Simulation summary

When YAsP4 (P21/m) is calculated with HSE06, the computed band gap is 0.8 eV.
When LaTiNbO6 (C2) is calculated with HSE06, the computed band gap is 5.0 eV.
When Li2BeF4 (FLiBe) (Fd-3m) is calculated with an optimally tuned hybrid, the computed band gap is 15.3 eV.
When LiReO4 (lithium perrhenate) (I-4) is calculated with HSE06, the computed band gap is 6.0 eV.
We ran r2SCAN+rVV10 on Li5BiI2 (P3m1) and found that its computed band gap is 1.8 eV.
We ran HSE06 on VMoO5 (vanadyl molybdate) (Ama2) and found that its computed band gap is 2.9 eV. As measured, VMoO5 (P4/n) has an optical gap of 0.9 eV (direct allowed extrapolation, lower of two edges, photoacoustic spectroscopy).
When BiRuSe (P21/c) is calculated with HSE06, the computed band gap is 0.9 eV.
We ran HSEsol on TlMgBr3 (Pnma) and found that its computed band gap is 4.0 eV.
We ran HSE06 on CsAuF6 (cesium hexafluoroaurate) (F-43m) and found that its computed band gap is 4.7 eV.
When Ag2CO3 (silver carbonate) (P1) is calculated with HSE06, the computed band gap is 1.9 eV. Measurements on Ag2CO3 (monoclinic, P21/m) find a band gap of 2.5 eV.
When Cs2AcBr5 (C2/c) is calculated with HSE06, the computed band gap is 5.3 eV.
When CsTlTi2O5 (Cm) is calculated with HSEsol, the computed band gap is 4.2 eV.